* non-crystalline In-Zn oxide of metal composition In:Zn = 1:5, O atom (bonded to 4 Zn; 3.15 Å from the defect) at an O vacancy holding two H (charge +2; as one H on metal and a hydroxyl; the missing O was bonded to 2 In and 2 Zn; nearest metals Zn at 1.9 Å, Zn at 1.9 Å, In at 2.6 Å, In at 2.9 Å and Zn at 3.3 Å): LAK on r2SCAN geometries (remark: such values missed their lab check; a learned potential made the glass; the sign means little, as η is near 1) quadrupole coupling C_Q of ¹⁷O 2.10 MHz
* amorphous In-Ga-Zn-O (In:Ga:Zn = 1:4:1), O atom (bonded to 1 In and 2 Ga; 2.57 Å from the defect) at interstitial H (charge +1; as a hydroxyl; nearest metals Ga at 2.4 Å, In at 2.8 Å, Ga at 2.8 Å, Ga at 3.0 Å and In at 3.1 Å): HSE06 on r2SCAN geometries (remark: such values missed their lab check; a learned potential made the glass) quadrupole coupling C_Q of ¹⁷O 5.84 MHz
* non-crystalline Ga-Zn oxide of metal composition Ga:Zn = 5:1, O atom (bonded to 3 Ga; 2.73 Å from the defect) at an O vacancy holding one H (charge -1; as H on metal; the missing O was bonded to 2 Ga and 1 Zn; nearest metals Ga at 1.6 Å, Ga at 1.6 Å, Zn at 2.3 Å, Ga at 2.9 Å and Ga at 3.1 Å): HSE06 on r2SCAN geometries (remark: such values missed their lab check; a learned potential made the glass; metals trap two of the electrons) quadrupole coupling C_Q of ¹⁷O 5.85 MHz
* amorphous In-Ga-Zn oxide (In:Ga:Zn = 1:3:2), O atom (bonded to 2 Ga and 2 Zn; to 2 Ga and 1 Zn without the defect; 3.79 Å from the defect) at an O vacancy (charge +2; the missing O was bonded to 2 Ga; nearest metals Ga at 1.6 Å, Ga at 2.7 Å, Zn at 2.8 Å, Ga at 3.1 Å and In at 3.5 Å): r²SCAN (remark: such values missed their lab check; a learned potential made the glass; includes a lasting rearrangement of the glass) quadrupole coupling C_Q of ¹⁷O 1.46 MHz, field-gradient asymmetry η 0.45
* amorphous InGaZnO4 of low density (5.24 g/cm³), O atom (bonded to 1 In and 2 Ga; 3.37 Å from the defect) at interstitial H (charge +1; as a hydroxyl; nearest metals Ga at 2.4 Å, Ga at 2.6 Å, In at 2.8 Å, In at 3.1 Å and Zn at 3.3 Å): HSE06 on r2SCAN geometries (remark: such values missed their lab check; a learned potential made the glass; includes a lasting rearrangement of the glass) quadrupole coupling C_Q of ¹⁷O 5.92 MHz
* amorphous In-Ga-Zn oxide (In:Ga:Zn = 1:2:1), O atom (bonded to 1 In, 1 Ga and 2 Zn at 1.93 to 2.07 Å), defect-free, quenched sample 8: LAK on r2SCAN geometries (remark: such values missed their lab check; a learned potential made the glass) quadrupole coupling C_Q of ¹⁷O 2.73 MHz
* amorphous In-Ga-Zn-O (In:Ga:Zn = 10:1:1), O atom (bonded to 2 In and 1 Ga; 3.85 Å from the defect) at an O vacancy (charge 0; the missing O was bonded to 4 In; nearest metals In at 1.8 Å, In at 2.0 Å, In at 2.4 Å, In at 2.7 Å and In at 3.9 Å): r²SCAN (remark: such values missed their lab check; a learned potential made the glass) quadrupole coupling C_Q of ¹⁷O 5.55 MHz, field-gradient asymmetry η 0.21
* non-crystalline Ga-Zn oxide of metal composition Ga:Zn = 2:1, O atom (bonded to 1 Ga and 2 Zn; 3.22 Å from the defect) at an O vacancy (charge +2; the missing O was bonded to 2 Ga and 1 Zn; nearest metals Zn at 2.2 Å, Ga at 2.7 Å, Ga at 3.3 Å, Ga at 3.5 Å and Zn at 3.5 Å): LAK on r2SCAN geometries (remark: such values missed their lab check; a learned potential made the glass) quadrupole coupling C_Q of ¹⁷O 5.36 MHz
* non-crystalline In-Ga oxide of metal composition In:Ga = 1:2, O atom (bonded to 3 Ga at 1.88 to 1.93 Å), undefected host, quenched structure no. 6: r2SCAN with semicore states (remark: such values missed their lab check; a learned potential made the glass) quadrupole coupling C_Q of ¹⁷O 6.18 MHz
* amorphous In-Ga-Zn-O (In:Ga:Zn = 2:1:3), O atom (bonded to 1 In and 3 Zn at 1.85 to 2.25 Å), undefected host, quenched structure no. 5: r2SCAN with semicore states (remark: such values missed their lab check; a learned potential made the glass) quadrupole coupling C_Q of ¹⁷O 3.45 MHz
* non-crystalline In-Zn oxide of metal composition In:Zn = 5:1, O atom (bonded to 3 In and 1 Zn at 2.00 to 2.43 Å), undefected host, quenched structure no. 4: r2SCAN with semicore states (remark: such values missed their lab check; a learned potential made the glass) quadrupole coupling C_Q of ¹⁷O 5.56 MHz
* amorphous In-Ga oxide (In:Ga = 2:1), O atom (bonded to 2 In and 2 Ga at 1.88 to 2.41 Å), defect-free, quenched sample 5: LAK on r2SCAN geometries (remark: such values missed their lab check; a learned potential made the glass) quadrupole coupling C_Q of ¹⁷O 2.19 MHz